Simulation summary

Ca6 Cu2 N4 O1 S1 in I4/mmm; MACE-MPA-0 (machine-learned potential); polycrystalline shear wave velocity 3.329 km/s; Debye temperature derived from elastic moduli 434.6 K